Q: What does HSE06 on r2SCAN geometries give for an O atom (bonded to 2 In and 2 Zn; 3.30 Å from the defect) at an O vacancy (charge +2; the missing O was bonded to 3 In and 1 Ga; nearest metals In at 2.0 Å, Ga at 2.2 Å, In at 2.4 Å, In at 2.8 Å and Zn at 3.5 Å) in InGaZnO4 (amorphous, low density, 4.75 g/cm³) (remark: such values missed their lab check; a learned potential made the glass; the sign means little, as η is near 1)?
A: The ¹⁷O quadrupolar coupling constant C_Q is -2.56 MHz.